First-principles data

Task: estimate the r2SCAN+rVV10 result for the band of the torsion of OH bonded to Hf (mixed with the Hf-O stretch of OH bonded to Hf; motion of the slab's own bonds; 3 modes per cell) at the reacting site before the step O-H* + HfI4 → O-HfI3* + HI on hydroxylated m-HfO$_{2}$(-111) with 2.3 terminal and 2.3 bridging OH groups per nm² (1.3 nm² cell) (remark: such values missed their lab check in r2SCAN+rVV10; less sure, as it couples to atoms that were held).
Answer: harmonic wavenumber of the band's lowest mode 528 cm-1 and harmonic wavenumber of the band's highest mode 536 cm-1

Q: What does r2SCAN molecular dynamics give for the recoil ejection of Ga from the surface of clean In$_{0.5}$Ga$_{0.5}$As(110) surface (kick 50° from the outward normal at a random open azimuth to the Ga atom, which has 3 Ga-As bonds to the surface and lies 0.84 Å below the highest atom, 1.46 nm² cell at 0 K, one trajectory after a recoil of 11.49 eV)?
A: The kinetic energy of the Ga along the normal (at 14.27 fs) is 4.44 eV, the kinetic energy of the Ga along the normal (at 29.9 fs) is 3.83 eV, the kinetic energy of the Ga along the normal (at 44.45 fs) is 3.47 eV, the kinetic energy of the Ga along the normal (at 61.23 fs) is 3.12 eV, the kinetic energy of the Ga along the normal (at 80.24 fs) is 2.86 eV and the kinetic energy of the Ga along the normal (at 97.58 fs) is 2.65 eV.

Q: What does DD-r2SCAN give for a substitutional Ti impurity at the Hf site in Hf1 O4 Zr1 in Pc, No. 7 (net spin 1 μB at charge -1 and 2 μB at charge -2) (remark: the host also self-traps holes; such values missed their lab check)?
A: The emission width at 0 K (hole capture at charge -2) is 0.58 eV.

Task: estimate the r2SCAN on r2SCAN+rVV10 geometries result for a surface Si atom (bonded to O and 2 C, and to O of the adsorbate; 1.3 Å below the adsorbate-free surface's top heavy atom) beside reacted tBuCOOH (turned into C6H13O2 (with CH3 from the slab, on Si)) on amorphous SiO2 with 2.1 OSiMe3 and 2.1 OH per nm² (coverage 0.69 per nm²) (remark: one small patch, and a learned potential made the glass; the surface is metastable, as it has a lower form; other products may be lower).
Answer: Bader charge of Si (ground state) 3.01 e and Bader charge of Si (with the core hole, counting its charge) 2.57 e

Q: What does binary-encounter-Bethe (BEB) theory on Hartree-Fock orbitals with an ωB97M-V threshold give for gaseous MoCpCl(CO) (name: carbonylchloro(cyclopentadienyl)molybdenum) (remark: not checked against measurements)?
A: The total electron-impact ionization cross section at 8 eV is 0.0894 Å², the total electron-impact ionization cross section at 10 eV is 0.535 Å² and the total electron-impact ionization cross section at 12 eV is 1.49 Å².

Task: estimate the HSE06 hybrid DFT result for a defect pair of the H interstitial and a Ga monovacancy in monoclinic Ga$_{2}$O$_{3}$ (on the Ga site with 4 O neighbours at a mean 1.84 Å, net spin 1 μB at charge -1 and 0 μB at charge -2, in a metastable form at charge -1).
Answer: transition level above valence band (-1/-2) 1.53 eV and transition level below conduction band (-1/-2) 2.68 eV

Q: What does HSE06 on r2SCAN geometries give for a Zn atom (bonded to 4 O; 3.77 Å from the defect) at interstitial H (charge -1; as H on metal; nearest metals Zn at 1.6 Å, Ga at 1.7 Å, Ga at 3.5 Å, In at 3.5 Å and In at 3.6 Å) in amorphous oxide with a metal composition of In:Ga:Zn = 1:1:2 (remark: such values missed their lab check; a learned potential made the glass; usually not the lowest form at this charge)?
A: The quadrupole coupling C_Q of ⁶⁷Zn is 30.5 MHz.

Q: What does PBEsol on r2SCAN geometries give for a substitutional Ru impurity at the C site in C1 Hf1 in Fm-3m, No. 225 (remark: not checked against measurements)?
A: The solution energy (against bulk Ru and diamond) is 6.95 eV.

Q: What does transition-state theory on RPBE with r2SCAN+rVV10's prefactor give for a single Au adatom on 3% biaxially tensile-strained Ir(111) (remark: not checked against measurements; only a scale, as the barrier is under 3 kT)?
A: The rate per path of hopping in the easiest direction (400 °C) is 9.3e+10 s⁻¹.

Task: estimate the ωB97X-D3(BJ) result for the transition state of the gas-phase ligand exchange Sc(Me-amd)Cp2 + SiH2Cl2 → ScCp2Cl + SiH2ClN(C(CH3)(NCH3))(CH3) (singlet path, step 2 of 2; Me-amd: N,N'-dimethylacetamidinate).
Answer: magnitude of the imaginary frequency 114 cm-1 and total Hirshfeld charge on the first reactant's atoms 0.20 e

Q: What does HSE06 hybrid DFT give for Os on Al's site in alpha-Al2O3 in R-3c (charge +3, spin 1, about C1 symmetry, nucleus: Al with 6 O at 1.78 to 2.17 Å, 2.92 Å from the atom with the most spin)?
A: The quadrupole coupling eQVzz/h of ²⁷Al is -4.82 MHz, the field-gradient asymmetry η is 0.34, the net spin on the atom (in its Voronoi cell) is 0.004 electrons, the net s spin on the atom (in its PAW sphere) is 0.001 electrons and the net p spin on the atom (in its PAW sphere) is 0.002 electrons.

Task: estimate the rev-vdW-DF2 result for an ordered monolayer of the phosphonic acid C11H25O4P (R-PO(OH)2 → RPO3H* + H*, R = 11-hydroxyundecyl, H* on a surface anion) on bare m-ZrO$_{2}$(-111) surface (2.25 molecules per nm², 1 per cell) (remark: this kind of calculation missed its lab check; such changes were mostly too negative; protons moved, so the layer isn't quite the equation's product).
Answer: change in work function on coating (the step in the vacuum level, with no band bending) -0.40 eV